Computed values

RuAl (Pm-3m, cubic), step along [1-10] on the (110) surface, stepped (3 3 -1) surface, terraces 8.9 Å across, non-reconstructed one-layer step, edge termination of second-lowest PBEsol formation energy with chemical potentials halfway between their limits, most undercoordinated atom Ru (7 neighbors), depleted in Al by 0.5 atoms per repeat length relative to bulk and terraces, values for the Al with 10 neighbors inside a 3.09 Å radius by DFT-PBEsol => outward displacement from the bulk position normal to the vicinal surface -0.01 Å, average bond length change relative to bulk -1.0 %
MoO(NH3)Cl2* → MoOCl2* + NH3* on the Mo/N-terminated β-Mo2N(001) surface by rev-vdW-DF2 (remark: this method missed its lab check) => ETS − EIS, with the adsorbed reactant as initial state 0.57 eV
Nb2O5 glass, one Ne atom by r2SCAN on r2SCAN+rVV10 geometries (remark: not checked against measurements; a learned potential made the glass; in some cells the top is approximate, as no saddle converged) => median Ea for permeation (highest transition state on the easiest route through the glass vs. the free gas, n = 5 cells) 0.95 eV, 5-cell median of the bottleneck energy on the easiest diffusion path through the glass, relative to the most stable site 1.01 eV
the gas-phase dissociation SnHEt → SnEt + H by r2SCAN-D4//ωB97X-D3(BJ) (remark: not checked against measurements) => D_0 2.54 eV
w-Al0.67Sc0.33N:Lu with Lu at 12.5% of cation sites, zero pressure, one Al26Sc16Lu6N48 SQS by hybrid DFT (HSE06) (remark: not checked against measurements) => a-axis lattice parameter 3.359 Å, c 4.980 Å
Si(110), with one H on each top Si atom, after adsorbing 3.2 HF per nm², removal of one surface atom as SiF4(g), 1.25 nm² cell by HSE06//r2SCAN+rVV10 (remark: not checked against measurements; a rebuilt layer, which a real surface needn't reach; an upper bound) => energy required for removal at the least strongly held site found, any ligands being taken from the surface 0.92 eV
tetragonal (P42/nmc) HfO2 with In on 18.8% of the cation sites and compensating vacancies on 4.69% of the O sites, stress-free, one quasi-random Hf26In6O61 cell by DFT-PBEsol (remark: the same calculation in r2SCAN+rVV10 missed its lab check; the tetragonal cell is distorted, and is tetragonal only on average) => mean static k value at fixed strain 25.1, smallest principal value of εr^S (static) 23.1, middle eigenvalue of the static dielectric tensor at fixed strain 24.7, largest principal static relative permittivity ε^S 27.5
gas-phase dissociative electron attachment e⁻ + TaCl3(OMe) → TaCl3⁻ + OCH3 by ωB97M-V//ωB97X-D3(BJ) (remark: not checked against measurements; a ground state's spin is unsure) => thermodynamic energy threshold E_thr at 0 K 3.12 eV
gas-phase dissociative electron attachment e⁻ + HfCl4(NHMe2) → HfCl4⁻ + HNMe2 by r2SCAN-D4//ωB97X-D3(BJ) (remark: not checked against measurements) => thermodynamic energy threshold E_thr at 0 K -0.05 eV
amorphous In-Ga-Zn oxide (In:Ga:Zn = 3:1:2), O atom (bonded to 3 In and 1 Ga; 3.26 Å from the defect) at an O vacancy holding one H (charge +1; as H on metal; the missing O was bonded to 2 In, 1 Ga and 1 Zn; nearest metals In at 2.0 Å, In at 2.2 Å, Ga at 2.3 Å, Zn at 2.9 Å and Ga at 3.3 Å) by HSE06 on r2SCAN geometries (remark: such values missed their lab check; a learned potential made the glass; the sign means little, as η is near 1) => nuclear quadrupole coupling constant C_Q of ¹⁷O -3.59 MHz
reaction SiH3SiH2SiH2* → SiH3SiH2* + SiH2* on Si-terminated IrSi(011) (axes b < a < c) by RPBE//rev-vdW-DF2 (remark: an adsorbate has partly split; a lower path, on which other bonds change too, may exist) => ETS − EIS, with the adsorbed reactant as initial state 0.68 eV
SiOCH model surface of methylated a-SiO2 (2.8 Si-CH3/nm², 1.4 OH/nm²), reaction OH* + Hhfac → hfac* + H2O (Hhfac = hexafluoroacetylacetone (enol)), slab cell with a surface area of 1.45 nm² by optB88-vdW//r2SCAN+rVV10 (remark: not checked against measurements; one patch of a glass that a learned potential made; the slab may have a lower form) => ΔE, separated reactants → adsorbed products -0.26 eV, reaction energy from the separated reactants to the separated products -0.03 eV, energy cost of desorbing the volatile by-product 0.23 eV
clean ruthenium (0001) surface, reaction HfCp(NMe2)3 → Hf(C5H5)(NMe2)2* + NMe2* (HfCp(NMe2)3 = (cyclopentadienyl)tris(dimethylamido)hafnium) at a full inhibitor layer of butanoic acid (bound by nPrCOOH → C4H7O2* + ½ H2; 6.3 per nm²), less one molecule per cell,, 1.57 nm² surface unit cell, gas-phase pressure of 10 Pa by transition-state theory on rev-vdW-DF2//r2SCAN+rVV10 (remark: not checked against measurements; from a constrained structure, not a true saddle; the final products' energy is unknown; with estimated vibrations) => log10 of the net rate per site in s⁻¹ at 150 °C, ignoring competing reactions -74.2, log10 of the net rate per site in s⁻¹ at 250 °C, ignoring competing reactions -61.4, log10 of the net rate per site in s⁻¹ at 350 °C, ignoring competing reactions -52.6
TiGeSb (P4/nmm, tetragonal), r2SCAN-relaxed structure by LAK => mean Fermi velocity vF 5.79 ×10⁵ m/s
gaseous Ir(NH3)⁺, cation of: ammineiridium by ωB97M-V//ωB97X-D3(BJ) => multiplicity of the electronic ground state 3
the gas-phase ion-pair formation e⁻ + InMe2(OSiMe3) → InMe2⁺ + OSiMe3⁻ + e⁻ by B2GP-PLYP-D3(BJ)//ωB97X-D3(BJ) (remark: not checked against measurements) => thermodynamic energy threshold E_thr at 0 K 7.14 eV